Cu [Fm-3m], (111) surface, unreconstructed by LDA on rescaled PBEsol geometries (remark: not checked against measurements) → work function φ 5.2 eV; vs measured: work function = 4.85 eV ((111) face)
WSi2, (4 3 -3) surface, C11b structure, unreconstructed, vicinal to (110) by RPBE on rescaled PBEsol geometries (remark: not checked against measurements) → work function φ 4.2 eV
CoSi<sub>2</sub>(5 5 3) slab, fluorite structure, unreconstructed, vicinal to (111), terraces terminated by a complete Si-Co-Si trilayer, third most stable edge termination in PBEsol at mid-range chemical potentials, lowest-coordinated atom 4-fold Co, Si deficit of 1 per period relative to bulk plus terraces by r²SCAN+rVV10 on rescaled PBEsol geometries (remark: not checked against measurements; run without spin, though a magnetic state lies lower) → work function φ 4.9 eV
RuAl [Pm-3m], (3 3 -1) surface, unreconstructed, vicinal to (110), second lowest-energy edge termination in PBEsol at midway chemical potentials, whose least coordinated atom is Ru with 7 neighbours, with 0.5 fewer Al atoms per period than the crystal and its terraces would have by LDA on rescaled PBEsol geometries (remark: not checked against measurements) → work function φ 5.0 eV
Ir(111) with 25% of its top-layer atoms replaced by Co by DFT-PBEsol (remark: the added element's arrangement is assumed) → work function φ 5.5 eV
Pt (100) by DFT-PBEsol → work function φ 5.8 eV
Al<sub>3</sub>Nb(2 1 3) slab [I4/mmm, tetragonal], outer planes as cut: Nb/Al/Al/Al at depths of 0.0/0.4/0.7/1.1 Å, axes: 3.8 × 3.8 × 8.6 Å by rev-vdW-DF2 (remark: not checked against measurements) → work function φ 4.0 eV
Rh [Fm-3m], (465) surface, unreconstructed, vicinal to (111) by RPBE on rescaled PBEsol geometries (remark: not checked against measurements) → work function φ 4.8 eV; vs measured: Rh (fcc, Fm-3m): work function = 4.8 eV (photoelectric)
NiSi<sub>2</sub>(2 2 1) slab, fluorite structure, unreconstructed, terrace ending in a whole Si-Ni-Si layer, vicinal to (111), second lowest-energy edge termination in PBEsol at midway chemical potentials, whose least coordinated atom is Ni with 4 neighbours, with 1 fewer Si atom per period than the crystal and its terraces would have by LDA on rescaled PBEsol geometries (remark: not checked against measurements) → work function φ 4.9 eV
AlPd(2 0 1) slab [P2<sub>1</sub>3, cubic], outer planes as cut: Pd/Pd/Pd/Pd at depths of 0.0/0.2/0.6/0.8 Å by optB88-vdW//rev-vdW-DF2 (remark: not checked against measurements) → work function φ 4.6 eV
Ni<sub>2</sub>Si(1 0 1) slab [Pnma, orthorhombic], outer planes as cut: Ni/Si/Si/Ni at depths of 0.0/0.3/1.1/1.3 Å, axes: 5.0 × 3.7 × 7.0 Å by RPBE//rev-vdW-DF2 (remark: not checked against measurements) → work function φ 4.3 eV; vs measured: Ni2Si (Pnma): work function = 4.94 eV
ZrSi2 [Cmcm], (011) surface, outer planes as cut: Zr/Si2/Zr/Si at depths of 0.0/0.5/1.0/1.2 Å, axes: 3.7 × 14.8 × 3.7 Å by optB88-vdW//rev-vdW-DF2 (remark: not checked against measurements) → work function φ 4.0 eV; vs measured: ZrSi2 (Cmcm): work function = 3.95 eV
MoSi<sub>2</sub>(1 1 0) slab, C11b structure, unreconstructed by DFT-PBEsol (remark: not checked against measurements) → work function φ 4.2 eV
Re (0001) by r²SCAN+rVV10 → work function φ 5.1 eV
Ru [P63/mmc], (30-32) surface, unreconstructed, terrace ending in a close pair of planes, vicinal to (10-11), second lowest-energy edge termination in PBEsol, whose least coordinated atom is Ru with 6 neighbours by r²SCAN+rVV10 on rescaled PBEsol geometries (remark: not checked against measurements; run without spin, though a magnetic state lies lower) → work function φ 4.7 eV; vs measured: Ru (hcp, P63/mmc): work function = 4.52 eV (photoelectric)
Al(3 0 1) slab [Fm-3m, cubic], vicinal to (100), no surface reconstruction by DFT-PBEsol (remark: not checked against measurements) → work function φ 4.2 eV; vs measured: Al (Fm-3m): work function = 4.28 eV (clean metal electrode)